Simulation summary

RbNaMg2As2 (P4mm)
functional: DFT (PBEsol)
remark: doubtful
static dielectric constant: 14.8

tetragonal ordered Hf$_{0.5}$Zr$_{0.5}$GeO$_4$ (I-4m2), (100) plane strained biaxially by +1.5%
functional: DFT (PBEsol)
static dielectric constant: 15.6